Computed values

DFT-PBEsol gives A15 V₃As (space group Pm3̄n, #223) (+1.5% biaxial strain in the (110) plane, other dimensions held) a strain energy of 8.113 meV per atom and an average in-plane stress (tensile positive) of 6.883 GPa.

non-SCC DFTB (tight binding) predicts that α-cristobalite SiO₂ (+1% uniaxial strain along [110]) has a strain energy of 0.265 meV per atom and a uniaxial normal stress (compression negative) of 0.638 GPa.

PET-OMAD-S (machine-learned potential) gives CuZnS2 (space group Pmc21) (-1.5% uniaxial strain along [100]) a strain energy of 0.672 meV per atom and a uniaxial normal stress (compression negative) of -0.767 GPa.

SevenNet-l3i5 (machine-learned potential) gives a two-dimensional structure of WSSe (+1.6% biaxial strain in its plane) a strain energy of 7.509 meV per atom and an avg. in-plane σ2D (tension > 0) of 2.379 N/m.